* Sr3CdPtO6 (R-3c, #167): DFT-r2SCAN energy separation between the two highest valence bands 0.13 eV
* MgB12C2 (C2/c): DFT-HSE06 computed VBM–CBM gap 3.28 eV
* BaRhAl6 (P4/mmm, #123): DFT-r2SCAN cell volume per atom 20.5 Å³ per atom
* RbRhUSe3 (Cmcm, #63): r²SCAN+rVV10 shortest Rh–Se bond length 2.44 Å, shortest U–Se bond length 2.81 Å, shortest Rb–Se bond length 3.40 Å
* KIBrF (R3m): r²SCAN+rVV10 computed Eg^dir (with SOC) 1.57 eV
* Rb3Sc3HfS8 (R-3m, #166): r²SCAN+rVV10 Vzz(Rb) -8.38 ×10²¹ V/m², ηQ(Rb) 0.54, Rb quadrupolar coupling constant CQ (absolute value) 27.0 MHz, highest-frequency Rb NQR line 14.2 MHz, Vzz(Sc) -0.55 ×10²¹ V/m², ηQ(Sc) 0.63
* Rb2Yb2SbAs (P4mm, #99): r²SCAN+rVV10 ΔE_hull 64 meV/atom, cohesive energy of the solid 2.96 eV/atom, theoretical density 5.41 g/cm^3, ΔHf (incl. SOC) -0.936 eV/atom
* Ca2GeI6 (P-31m, #162): r²SCAN+rVV10 mn* parallel to the (001) plane 1.2 m₀, electron effective mass along the c axis 0.73 m₀
* Ce6Os2Pb (C2/m, #12), 189Os Mössbauer spectrum: DFT-r2SCAN Os Mössbauer isomer shift with respect to the ¹⁸⁹Ir source -1.84 mm/s
* HfNbSn (P4/nmm, #129): DFT-r2SCAN D(EF) 0.43 per eV per atom
* SrMg2Au2Ga2 (R-3m): DFT-r2SCAN interband part of Im ε(ω) at a photon energy of 3 eV 10, interband part of Im ε(ω) at a photon energy of 5 eV 5.8
* Rh2VSi (Cmcm, #63): DFT-r2SCAN Vzz(Rh) -2.14 ×10²¹ V/m², ηQ(Rh) 1, Vzz(V) 1.38 ×10²¹ V/m², ηQ(V) 0.40, V quadrupolar coupling constant CQ (absolute value) 1.74 MHz, highest-frequency V NQR line 0.367 MHz
* Mo2Zn9Ga3 (P-3m1, #164): DFT-r2SCAN interband part of Im ε(ω) at a photon energy of 3 eV 24, interband part of Im ε(ω) at a photon energy of 5 eV 12
* Li2Pb3PuS6 (C2/m, #12): DFT-r2SCAN shortest Li–S bond length 2.69 Å, shortest Pu–S bond length 2.70 Å, shortest Pb–S bond length 2.87 Å
* Pd3AgSb8 (R-3): DFT-r2SCAN Vzz(Pd) -2.00 ×10²¹ V/m², ηQ(Pd) 0.17, Pd quadrupolar coupling constant CQ (absolute value) 31.8 MHz, highest-frequency Pd NQR line 9.50 MHz
* RhPd14Sb (Amm2, #38): DFT-r2SCAN Pd–Pd nearest-neighbor distance 2.76 Å, shortest Pd–Sb bond length 2.76 Å, shortest Rh–Pd bond length 2.76 Å
* NaCaMnCl5 (C2/c, #15): r²SCAN+U+rVV10 shortest Mn–Cl bond length 2.36 Å, shortest Ca–Cl bond length 2.67 Å, shortest Na–Cl bond length 2.80 Å
* Li2USn3Se6 (C2/m, #12): r²SCAN+rVV10 absolute value of the spin moment μS at the U site (SOC included) 1.88 μ_B
* CaThBr6 (Pmma, #51): r²SCAN+rVV10 shifted to the HSE06 gap long-wavelength limit of the optical refractive index n∞ 2.07, ion-clamped dielectric constant 4.31, refractive index at 589 nm 2.14, long-wavelength birefringence 0.075, birefringence at a wavelength of 589 nm 0.083, Abbe value 21
* C12H19NNiSi (P-1, #2): r²SCAN+rVV10 electron occupation of the 2p subshell per nitrogen atom 3.0, N 2p-band center vs. VBM (occupied states) -4.66 eV, electron occupation of the 1s subshell per hydrogen atom 0.6, H 1s-band center vs. VBM (occupied states) -5.71 eV, electron occupation of the 3d subshell per nickel atom 8.7, Ni 3d-band center vs. VBM (occupied states) -1.63 eV
* W2MoTe6 (P-6m2, #187): r²SCAN+rVV10 computed rate of change of the minimum vertical gap with the natural logarithm of volume -1.03 eV, inverse volume compressibility 29.6 GPa
* Cs3NaPu2O9 (P-3m1, #164): DFT-r2SCAN shortest Pu–O bond length 1.92 Å, shortest Na–O bond length 2.59 Å, shortest Cs–O bond length 3.07 Å
* SrAgZnAl2 (Imm2, #44): DFT-r2SCAN reflectivity at 450 nm 53 %, reflectivity at 550 nm 57 %, reflectivity at 633 nm 62 %, reflectivity at 650 nm 62 %
* Sc4GaSbO (Cmcm, #63): DFT-r2SCAN shortest Sc–O bond length 2.11 Å, shortest Sc–Ga bond length 2.85 Å, shortest Sc–Sb bond length 2.92 Å